At the DFT (r2SCAN) level, Li7Si2O10As (#31) shows an atomic volume of 10.1 A^3/atom. At the r²SCAN+U level, greenalite (Fe3Si2O9H4) (#157) shows an enthalpy of formation of -1.91 eV per atom.